Simulation summary

Q: What does a mean-field microkinetic model on RPBE//rev-vdW-DF2 (worse than guessing on published processes) give for AB-type thermal ALD of PtSi (A = Pt(PF<sub>3</sub>)<sub>4</sub>, B = SiH<sub>3</sub>CH<sub>3</sub>) on Si-terminated PtSi(011) (cell axes b < a < c) (doses: 10 Pa for 2 s then 100 Pa for 10 s, with 5 s purges) (remark: this model missed its lab check; growth from the precursor alone may be false; saturation is unsure, as dense layers rebuild the surface; no growth of PtSi, with solid C favoured; that may be false, as this functional puts deposition too far uphill)?
A: The net GPC (Pt, 300 °C) is 0.00 atoms/nm² and the net GPC (Si, 300 °C) is 0.00 atoms/nm².